Task: estimate the r2SCAN result for tetragonal AlHf4Ge (P4/mcc).
Answer: Fermi-level DOS projected onto Hf 5d orbitals (per eV per Hf atom) 0.73, Fermi-level DOS projected onto Al 3p orbitals (per eV per Al atom) 0.32, Fermi-level DOS projected onto Ge 4s orbitals (per eV per Ge atom) 0.014 and Fermi-level DOS projected onto Ge 4p orbitals (per eV per Ge atom) 0.15

Q: What does r2SCAN give for triclinic Al5Ga4Zn2 (P-1)?
A: The Fermi-level DOS projected onto Zn 3d orbitals (per eV per Zn atom) is 0.013, the Fermi-level DOS projected onto Ga 4s orbitals (per eV per Ga atom) is 0.095, the Fermi-level DOS projected onto Ga 4p orbitals (per eV per Ga atom) is 0.25 and the Fermi-level DOS projected onto Al 3p orbitals (per eV per Al atom) is 0.23.

Task: estimate the r²SCAN+rVV10 result for γ-Bi2Pt.
Answer: Fermi-level DOS projected onto Pt 5d orbitals (per eV per Pt atom) 0.15, Fermi-level DOS projected onto Bi 6s orbitals (per eV per Bi atom) 0.021 and Fermi-level DOS projected onto Bi 6p orbitals (per eV per Bi atom) 0.33

Task: estimate the r2SCAN result for tetragonal GaAu2Y3 (P4/mmm).
Answer: Fermi-level DOS projected onto Y 4d orbitals (per eV per Y atom) 0.69, Fermi-level DOS projected onto Au 5d orbitals (per eV per Au atom) 0.078, Fermi-level DOS projected onto Ga 4s orbitals (per eV per Ga atom) 0.041 and Fermi-level DOS projected onto Ga 4p orbitals (per eV per Ga atom) 0.28

Task: estimate the r2SCAN result for orthorhombic NiCoB2 (Amm2).
Answer: Fermi-level DOS projected onto Co 3d orbitals (per eV per Co atom) 0.54, Fermi-level DOS projected onto Ni 3d orbitals (per eV per Ni atom) 0.25 and Fermi-level DOS projected onto B 2p orbitals (per eV per B atom) 0.13

Task: estimate the r2SCAN result for hexagonal Cr3Hf2Si (P63/mmc).
Answer: Fermi-level DOS projected onto Hf 5d orbitals (per eV per Hf atom) 0.84, Fermi-level DOS projected onto Cr 3d orbitals (per eV per Cr atom) 0.87 and Fermi-level DOS projected onto Si 3p orbitals (per eV per Si atom) 0.098

Q: What does r2SCAN give for orthorhombic CuRh2Ti (Pmmn)?
A: The Fermi-level DOS projected onto Ti 3d orbitals (per eV per Ti atom) is 0.75, the Fermi-level DOS projected onto Rh 4d orbitals (per eV per Rh atom) is 0.69 and the Fermi-level DOS projected onto Cu 3d orbitals (per eV per Cu atom) is 0.35.

Task: estimate the r2SCAN result for Ni3Au5 (Cmmm).
Answer: Fermi-level DOS projected onto Ni 3d orbitals (per eV per Ni atom) 1.22 and Fermi-level DOS projected onto Au 5d orbitals (per eV per Au atom) 0.15

Task: estimate the r2SCAN result for tetragonal ZnPt9Mg2 (P4/mmm).
Answer: Fermi-level DOS projected onto Pt 5d orbitals (per eV per Pt atom) 0.91 and Fermi-level DOS projected onto Zn 3d orbitals (per eV per Zn atom) 0.023

Q: What does r2SCAN give for SrHg3 (P63/mmc)?
A: The Fermi-level DOS projected onto Sr 4d orbitals (per eV per Sr atom) is 0.79 and the Fermi-level DOS projected onto Hg 5d orbitals (per eV per Hg atom) is 0.010.

Q: What does r2SCAN give for orthorhombic Cu14IrNi (Amm2)?
A: The Fermi-level DOS projected onto Ni 3d orbitals (per eV per Ni atom) is 1.44, the Fermi-level DOS projected onto Ir 5d orbitals (per eV per Ir atom) is 1.25 and the Fermi-level DOS projected onto Cu 3d orbitals (per eV per Cu atom) is 0.14.

Task: estimate the r2SCAN result for orthorhombic Pt5Rh2Ni (Fmmm).
Answer: Fermi-level DOS projected onto Ni 3d orbitals (per eV per Ni atom) 1.10, Fermi-level DOS projected onto Rh 4d orbitals (per eV per Rh atom) 1.25 and Fermi-level DOS projected onto Pt 5d orbitals (per eV per Pt atom) 0.86

Q: What does r²SCAN+rVV10 give for monoclinic MnTl2Sb2S6 (C2/m)?
A: The Fermi-level DOS projected onto Tl 6s orbitals (per eV per Tl atom) is 0.040, the Fermi-level DOS projected onto Tl 6p orbitals (per eV per Tl atom) is 0.12, the Fermi-level DOS projected onto Mn 3d orbitals (per eV per Mn atom) is 0.49, the Fermi-level DOS projected onto Sb 5s orbitals (per eV per Sb atom) is 0.33, the Fermi-level DOS projected onto Sb 5p orbitals (per eV per Sb atom) is 0.027 and the Fermi-level DOS projected onto S 3p orbitals (per eV per S atom) is 0.46.

Task: estimate the r2SCAN result for tetragonal AgNiSr2N (P4/mmm).
Answer: Fermi-level DOS projected onto Sr 4d orbitals (per eV per Sr atom) 0.42, Fermi-level DOS projected onto Ni 3d orbitals (per eV per Ni atom) 0.67, Fermi-level DOS projected onto Ag 4d orbitals (per eV per Ag atom) 0.017 and Fermi-level DOS projected onto N 2p orbitals (per eV per N atom) 0.38

Task: estimate the r2SCAN result for tetragonal Ga4PtIr3Ca2 (P-4m2).
Answer: Fermi-level DOS projected onto Ca 3d orbitals (per eV per Ca atom) 0.20, Fermi-level DOS projected onto Ir 5d orbitals (per eV per Ir atom) 0.38, Fermi-level DOS projected onto Pt 5d orbitals (per eV per Pt atom) 0.14, Fermi-level DOS projected onto Ga 4s orbitals (per eV per Ga atom) 0.059 and Fermi-level DOS projected onto Ga 4p orbitals (per eV per Ga atom) 0.30

Task: estimate the r2SCAN result for Zr2Fe3Sn (P63/mmc).
Answer: Fermi-level DOS projected onto Zr 4d orbitals (per eV per Zr atom) 0.54, Fermi-level DOS projected onto Fe 3d orbitals (per eV per Fe atom) 0.46, Fermi-level DOS projected onto Sn 5s orbitals (per eV per Sn atom) 0.018 and Fermi-level DOS projected onto Sn 5p orbitals (per eV per Sn atom) 0.16

Q: What does r2SCAN give for rhombohedral Ag4MgCa2Ba (R-3m)?
A: The Fermi-level DOS projected onto Ba 5d orbitals (per eV per Ba atom) is 0.98, the Fermi-level DOS projected onto Ca 3d orbitals (per eV per Ca atom) is 0.56 and the Fermi-level DOS projected onto Ag 4d orbitals (per eV per Ag atom) is 0.024.

Q: What does r2SCAN give for orthorhombic TaAl3LaSr3O12 (Cmmm)?
A: The Fermi-level DOS projected onto Sr 4d orbitals (per eV per Sr atom) is 0.034, the Fermi-level DOS projected onto La 5d orbitals (per eV per La atom) is 0.045, the Fermi-level DOS projected onto La 4f orbitals (per eV per La atom) is 0.043, the Fermi-level DOS projected onto Al 3p orbitals (per eV per Al atom) is 0.005, the Fermi-level DOS projected onto Ta 5d orbitals (per eV per Ta atom) is 0.007 and the Fermi-level DOS projected onto O 2p orbitals (per eV per O atom) is 0.43.

Task: estimate the r2SCAN result for rhombohedral La6AsO12 (R-3).
Answer: Fermi-level DOS projected onto La 5d orbitals (per eV per La atom) 0.039, Fermi-level DOS projected onto La 4f orbitals (per eV per La atom) 0.038, Fermi-level DOS projected onto As 4s orbitals (per eV per As atom) 0.00, Fermi-level DOS projected onto As 4p orbitals (per eV per As atom) 0.001 and Fermi-level DOS projected onto O 2p orbitals (per eV per O atom) 0.70

Task: estimate the r2SCAN result for orthorhombic Sn4CuY2 (Amm2).
Answer: Fermi-level DOS projected onto Y 4d orbitals (per eV per Y atom) 0.45, Fermi-level DOS projected onto Cu 3d orbitals (per eV per Cu atom) 0.090, Fermi-level DOS projected onto Sn 5s orbitals (per eV per Sn atom) 0.029 and Fermi-level DOS projected onto Sn 5p orbitals (per eV per Sn atom) 0.20

Q: What does r2SCAN give for Ca6As2NS (P21/c)?
A: The Fermi-level DOS projected onto Ca 3d orbitals (per eV per Ca atom) is 0.22, the Fermi-level DOS projected onto As 4s orbitals (per eV per As atom) is 0.014, the Fermi-level DOS projected onto As 4p orbitals (per eV per As atom) is 0.061, the Fermi-level DOS projected onto N 2p orbitals (per eV per N atom) is 0.020 and the Fermi-level DOS projected onto S 3p orbitals (per eV per S atom) is 0.022.

Task: estimate the r2SCAN result for tetragonal BiAuZr6 (I4/mmm).
Answer: Fermi-level DOS projected onto Zr 4d orbitals (per eV per Zr atom) 1.22, Fermi-level DOS projected onto Au 5d orbitals (per eV per Au atom) 0.099, Fermi-level DOS projected onto Bi 6s orbitals (per eV per Bi atom) 0.022 and Fermi-level DOS projected onto Bi 6p orbitals (per eV per Bi atom) 0.26

Task: estimate the r2SCAN result for Ca2Zn4AlSi3 (P-4m2).
Answer: Fermi-level DOS projected onto Ca 3d orbitals (per eV per Ca atom) 0.19, Fermi-level DOS projected onto Zn 3d orbitals (per eV per Zn atom) 0.012, Fermi-level DOS projected onto Al 3p orbitals (per eV per Al atom) 0.24 and Fermi-level DOS projected onto Si 3p orbitals (per eV per Si atom) 0.25

Task: estimate the r2SCAN result for orthorhombic Cd3Er (Cmcm).
Answer: Fermi-level DOS projected onto Er 5d orbitals (per eV per Er atom) 0.95 and Fermi-level DOS projected onto Cd 4d orbitals (per eV per Cd atom) 0.009

Q: What does r2SCAN give for eta-Mo3Fe3N (Fd-3m)?
A: The Fermi-level DOS projected onto Mo 4d orbitals (per eV per Mo atom) is 0.98, the Fermi-level DOS projected onto Fe 3d orbitals (per eV per Fe atom) is 0.68 and the Fermi-level DOS projected onto N 2p orbitals (per eV per N atom) is 0.12.

Q: What does r²SCAN+rVV10 give for Sr2Zn2Bi3 (C2/m)?
A: The Fermi-level DOS projected onto Sr 4d orbitals (per eV per Sr atom) is 0.017, the Fermi-level DOS projected onto Zn 3d orbitals (per eV per Zn atom) is 0.001, the Fermi-level DOS projected onto Bi 6s orbitals (per eV per Bi atom) is 0.002 and the Fermi-level DOS projected onto Bi 6p orbitals (per eV per Bi atom) is 0.051.

Task: estimate the r²SCAN+rVV10 result for tetragonal Cu3La4Sb8 (P-4m2).
Answer: Fermi-level DOS projected onto La 5d orbitals (per eV per La atom) 0.25, Fermi-level DOS projected onto La 4f orbitals (per eV per La atom) 0.095, Fermi-level DOS projected onto Cu 3d orbitals (per eV per Cu atom) 0.12, Fermi-level DOS projected onto Sb 5s orbitals (per eV per Sb atom) 0.024 and Fermi-level DOS projected onto Sb 5p orbitals (per eV per Sb atom) 0.36

Task: estimate the r2SCAN result for monoclinic Al4AgMg (C2/m).
Answer: Fermi-level DOS projected onto Ag 4d orbitals (per eV per Ag atom) 0.066 and Fermi-level DOS projected onto Al 3p orbitals (per eV per Al atom) 0.29

Q: What does r2SCAN give for tetragonal GaAg2La3 (P4/mmm)?
A: The Fermi-level DOS projected onto La 5d orbitals (per eV per La atom) is 1.09, the Fermi-level DOS projected onto La 4f orbitals (per eV per La atom) is 0.11, the Fermi-level DOS projected onto Ag 4d orbitals (per eV per Ag atom) is 0.074, the Fermi-level DOS projected onto Ga 4s orbitals (per eV per Ga atom) is 0.039 and the Fermi-level DOS projected onto Ga 4p orbitals (per eV per Ga atom) is 0.34.

Task: estimate the r2SCAN result for orthorhombic PdZr3O (Cmcm).
Answer: Fermi-level DOS projected onto Zr 4d orbitals (per eV per Zr atom) 0.68, Fermi-level DOS projected onto Pd 4d orbitals (per eV per Pd atom) 0.19 and Fermi-level DOS projected onto O 2p orbitals (per eV per O atom) 0.036

Q: What does r2SCAN give for monoclinic CuHf2Ge (P21/m)?
A: The Fermi-level DOS projected onto Hf 5d orbitals (per eV per Hf atom) is 1.11, the Fermi-level DOS projected onto Cu 3d orbitals (per eV per Cu atom) is 0.23, the Fermi-level DOS projected onto Ge 4s orbitals (per eV per Ge atom) is 0.012 and the Fermi-level DOS projected onto Ge 4p orbitals (per eV per Ge atom) is 0.19.

Task: estimate the r2SCAN result for orthorhombic Pt3Rh4 (Imm2).
Answer: Fermi-level DOS projected onto Rh 4d orbitals (per eV per Rh atom) 1.62 and Fermi-level DOS projected onto Pt 5d orbitals (per eV per Pt atom) 1.18